ordered Ti2Mo0.5W0.5SeTe5 (Cm, No. 8), -2% strain applied along the [010] axis
functional: r2SCAN+rVV10
cell parameter a: 13.98 Å
b lattice parameter: 10.69 Å
c: 6.325 Å
density ρ: 6.795 g/cm³
mean distance to the closest neighbouring atom: 2.648 Å
min. Te–1NN distance: 2.724 Å

ordered CsMg0.5Cd0.5Sb0.75As0.25 (Fmm2, No. 42), at a pressure of 1.5 GPa
functional: MACE-MPA-0 (machine-learned potential)
cell volume per atom: 34.3 A^3/atom